According to HSE06 with spin-orbit coupling where it matters, over all directions, TaSb3O7 [P21, no. 4] has a mean electron effective mass of 0.77 m_e. At the r2SCAN, without spin-orbit coupling, over all directions level, Sr2SiS4 [P21/m, no. 11] shows a mean electron effective mass of 0.90 m_e. According to r2SCAN, without spin-orbit coupling, over all directions, Zn4Ta2O9 [P-3c1, no. 165] has a mean electron effective mass of 0.54 m_e. At the r2SCAN+rVV10, without spin-orbit coupling, over all directions level, CaGeSe2 [R-3m] shows a mean electron effective mass of 0.29 m_e. According to r2SCAN+rVV10, without spin-orbit coupling, over all directions, ordered Mg0.5Hg0.5Se [P-4m2, no. 115] has a mean electron effective mass of 0.13 m_e. According to DFT-r2SCAN, Ca2InAsN4 [Pmn21, no. 31] has a mean electron effective mass of 0.24 m_e. According to r2SCAN+rVV10, without spin-orbit coupling, over all directions, Ag2InGaTe2Se2 [C2, no. 5] has a mean electron effective mass of 0.09 m_e. According to r2SCAN+rVV10, ordered Mg0.5Cd0.5O [R-3m, no. 166] has a mean electron effective mass of 0.26 m_e.